First-principles data

Crystal, Symmetry, System, Method, Remark, Result
added Tl atom in a-Si3N4, -, "defect charge +3, E_F at mid-gap, mean over cells (lowest-energy site in each)", HSE06 on r2SCAN geometries, not checked against measurements; a learned potential made the glass; charge or spin leaves the guest in some cells; the guest binds to a flaw of the glass in some cells, E_sol (ref. free Tl atom) 3.14 eV
orthorhombic TiSi2, Fddd, "B bound to the Ti vacancy, B with 4 Si and 2 Ti neighbors, incl. vacancy formation, μ_B from α-rhombohedral B, μ_Ti from pure Ti", PBEsol on rescaled r2SCAN geometries, not checked against measurements, solution energy without ZPE correction 4.56 eV
a-SiO2 with a low mass density, -, "one Kr atom, most stable site in a single supercell, center 3.42 Å from the nearest unperturbed host atom, shortest guest–host distance d(Kr–O) = 3.44 Å", r2SCAN+rVV10, not checked against measurements; the glass is a bond-switching model, "solution energy (relative to the free gas, negative if bound) -0.25 eV; zero-point energy correction to the solution energy 0.01 eV"
added aluminum atom in amorphous SiO2 of normal density made by bond switching, -, "defect charge +3, E_F at mid-gap, mean over cells (lowest-energy site in each)", r2SCAN+rVV10 on r2SCAN geometries, not checked against measurements; the glass is a bond-switching model, insertion energy relative to bulk Al 3.92 eV; E_sol (ref. free Al atom) 0.18 eV
added W atom in a-W4N, -, "optimized from starting points in the largest free-volume pockets, avg. over sites", RPBE on r2SCAN geometries, not checked against measurements; a learned potential made the glass, insertion energy relative to bulk W 1.65 eV
cubic TiN, Fm-3m, "Zn_Ti defect, chemical potentials bounded by the elemental phases or spontaneous vacancy formation, competing compounds not considered", PBEsol on r2SCAN geometries, not checked against measurements, "defect formation energy of dissolved Zn, Ti-rich chemical potentials, bulk Zn reference 3.15 eV; defect formation energy of dissolved Zn, N-rich chemical potentials, bulk Zn reference 0.61 eV"
amorphous SiOₓ (x = 1.75) containing one interstitial Al atom, -, "defect charge +1, E_F at mid-gap, mean over cells (lowest-energy site in each)", PBEsol on r2SCAN geometries, not checked against measurements; the glass is a bond-switching model, insertion energy relative to bulk Al 1.60 eV; E_sol (ref. free Al atom) -2.21 eV
tetragonal TiAl3, I4/mmm, "Hf_Al defect, lowest of the nonequivalent sites, elemental-reference or zero-vacancy-energy bounds for the rich limits, equilibrium with other compounds disregarded", r2SCAN meta-GGA, not checked against measurements, "defect formation energy of dissolved Hf, Ti-rich chemical potentials, bulk Hf reference -0.04 eV; defect formation energy of dissolved Hf, Al-rich chemical potentials, bulk Hf reference 0.54 eV"
added K atom in a-MgAl2O4, -, "defect charge +1, E_F at mid-gap, mean over cells (lowest-energy site in each)", DD-PBE0 on r2SCAN geometries, not checked against measurements; a learned potential made the glass, E_sol (ref. free K atom) -2.37 eV
added Zn atom in a-Al2O3, -, "charge state q = 0, lowest-energy site per supercell, averaged over supercells", r2SCAN meta-GGA, not checked against measurements; a learned potential made the glass, insertion energy relative to bulk Zn 1.87 eV; E_sol (ref. free Zn atom) 0.39 eV
tetragonal Ti2N, P42/mnm, "Ni_N defect, chemical potentials bounded by the elemental phases or spontaneous vacancy formation, competing compounds not considered", r2SCAN meta-GGA, not checked against measurements, "defect formation energy of dissolved Ni, Ti-rich chemical potentials, bulk Ni reference 1.86 eV; defect formation energy of dissolved Ni, N-rich chemical potentials, bulk Ni reference 6.26 eV"
RuAl, Pm-3m, "interstitial Ar, most stable site, Ar next to 4 Al and 4 Ru, Ar taken from Ar gas", r2SCAN meta-GGA, "not checked against measurements; the small cell strains the interstitial, raising its energy", solution energy without ZPE correction 11.63 eV; heat of solution with zero-point correction 11.69 eV
added Na atom in a-Si2N2O, -, "defect charge +1, E_F at mid-gap, mean over cells (lowest-energy site in each)", HSE06 on r2SCAN geometries, not checked against measurements; a learned potential made the glass; the guest binds to a flaw of the glass in some cells, E_sol (ref. free Na atom) -2.39 eV
TiAl, P4/mmm, "N trapped at a vacancy of Ti, N next to 2 Al and 3 Ti, including the vacancy's formation, N taken from NH3 with release of H2, removed Ti referred to the pure element", RPBE on rescaled r2SCAN geometries, "not checked against measurements; run without spin, though r2SCAN would give the crystal moments; a site further from the vacancy may bind it more", solution energy without ZPE correction 0.93 eV; solution energy including r2SCAN zero-point energy 0.51 eV
BPSG dielectric containing three boron and two phosphorus atoms per 14 silicon atoms (represented by Si28B6P4O75), -, "one triplet O2 molecule, at the minimum-energy site of one simulation cell, centre 3.01 Å from the closest atom of the guest-free glass, closest contact O···O = 2.91 Å", PBE0-D3(BJ) on r2SCAN+rVV10 geometries, not checked against measurements; the glass is a bond-switching model; the search can miss sites where the gas takes an electron or reacts, "solution energy (relative to the free gas, negative if bound) -0.16 eV"
Nb2N, P-31m, Si on Nb's site, r2SCAN meta-GGA, not checked against measurements, "defect formation energy of dissolved Si, chemical potentials fixed by bulk Si and bulk Nb 2.81 eV"
amorphous carbon hydrogenated to 36 at.% H (model composition C96H54), -, "one NO molecule, most stable site in a single supercell, center 1.66 Å from the nearest unperturbed host atom, shortest guest–host distance d(O–H) = 1.96 Å", r2SCAN on r2SCAN+rVV10 geometries, not checked against measurements; the glass is a bond-switching model; the search can miss sites where the gas takes an electron or reacts, "solution energy (relative to the free gas, negative if bound) 0.18 eV"
"added Sb atom in organosilicate glass (SiCOH), methyl-to-silicon ratio 2:3", -, "defect charge +2, E_F at mid-gap, mean over cells (lowest-energy site in each)", r2SCAN+rVV10 on r2SCAN geometries, not checked against measurements; the glass is a bond-switching model, insertion energy relative to bulk Sb 5.39 eV; E_sol (ref. free Sb atom) 2.60 eV
TaSi2, P6222, Mn on Si's site, PBEsol on r2SCAN geometries, not checked against measurements, "defect formation energy of dissolved Mn, chemical potentials fixed by bulk Mn and bulk Si 1.42 eV"
added Na atom in a-WO3, -, "defect charge +1, E_F at mid-gap, mean over cells (lowest-energy site in each)", PBEsol on r2SCAN geometries, not checked against measurements; a learned potential made the glass, insertion energy relative to bulk Na -4.23 eV; E_sol (ref. free Na atom) -5.38 eV
added Ru atom in a-W64B20N16, -, "optimized from starting points in the largest free-volume pockets, avg. over sites", r2SCAN meta-GGA, not checked against measurements; a learned potential made the glass, insertion energy relative to bulk Ru 0.64 eV
added Y atom in a-Si3N4, -, "defect charge +1, E_F at mid-gap, mean over cells (lowest-energy site in each)", r2SCAN+rVV10 on r2SCAN geometries, not checked against measurements; a learned potential made the glass; the guest binds to a flaw of the glass in some cells; the glass settled further in some cells, insertion energy relative to bulk Y -2.03 eV; E_sol (ref. free Y atom) -6.37 eV
an extra Cu atom in amorphous ZrO2, -, "charge +1, Fermi level at mid-gap, mean over cells' lowest sites", DD-PBE0 on r2SCAN geometries, not checked against measurements; a learned potential made the glass, E_sol (ref. free Cu atom) -3.06 eV
CoSi, P213, "O trapped at a vacancy of Si, O next to 1 Si and 3 Co, including the vacancy's formation, O taken from H2O with release of H2, removed Si referred to the pure element", PBEsol on rescaled r2SCAN geometries, not checked against measurements, solution energy without ZPE correction 4.84 eV; solution energy including r2SCAN zero-point energy 4.63 eV
WSi2, I4/mmm, "Mg on Si's site, rich limits set by the pure elements or spontaneous vacancies, ignoring other compounds", RPBE on r2SCAN geometries, not checked against measurements; may not be converged with the cell's size, "defect formation energy of dissolved Mg, W-rich chemical potentials, bulk Mg reference 0.72 eV; defect formation energy of dissolved Mg, Si-rich chemical potentials, bulk Mg reference 1.17 eV"
one La interstitial in carbon-doped oxide (SiCOH) with a methyl-to-Si ratio of 1/3, -, "defect charge +1, E_F at mid-gap, mean over cells (lowest-energy site in each)", DD-PBE0 on r2SCAN geometries, not checked against measurements; the glass is a bond-switching model, E_sol (ref. free La atom) -5.40 eV
Ga2O3 in the amorphous state, -, "one H2O molecule, most stable site in a single supercell, center 2.3 Å from the nearest unperturbed host atom, shortest guest–host distance d(H–O) = 1.68 Å", r2SCAN+rVV10, "not checked against measurements; a learned potential made the glass; for the intact gas, which may also react with the glass", "solution energy (relative to the free gas, negative if bound) -0.87 eV; zero-point energy correction to the solution energy 0.12 eV"
amorphous hydrogenated silicon carbonitride (a-SiCN:H) containing 21 at.% hydrogen (Si46N32C26H28 model), -, "one N2 molecule, most stable site in a single supercell, center 2.18 Å from the nearest unperturbed host atom, shortest guest–host distance d(N–H) = 2.21 Å", r2SCAN+rVV10, "not checked against measurements; the glass is a bond-switching model; for the intact gas, which may also react with the glass", "solution energy (relative to the free gas, negative if bound) 0.17 eV; zero-point energy correction to the solution energy 0.04 eV"
"interstitial La impurity in hydrogenated silicon nitride dielectric (amorphous SiN:H, [H] = 20 at.%)", -, "defect charge +2, E_F at mid-gap, mean over cells (lowest-energy site in each)", HSE06 on r2SCAN geometries, not checked against measurements; the glass is a bond-switching model; charge or spin leaves the guest in some cells; the guest binds to a flaw of the glass in some cells; this method may prefer other sites, E_sol (ref. free La atom) -4.88 eV
extra Cu atom in porous organosilicate glass (SiCOH) with two methyl groups to three Si, -, "charge state q = 0, lowest-energy site per supercell, averaged over supercells", PBEsol on r2SCAN geometries, not checked against measurements; the glass is a bond-switching model, insertion energy relative to bulk Cu 3.67 eV; E_sol (ref. free Cu atom) -0.41 eV
cubic ZrN, Fm-3m, Ni_Zr defect, r2SCAN meta-GGA, not checked against measurements, "defect formation energy of dissolved Ni, chemical potentials fixed by bulk Ni and bulk Zr 3.70 eV"
added Na atom in a-MgSiO3, -, "defect charge +1, E_F at mid-gap, mean over cells (lowest-energy site in each)", DD-PBE0 on r2SCAN geometries, not checked against measurements; a learned potential made the glass; the glass settled further in some cells, E_sol (ref. free Na atom) -3.72 eV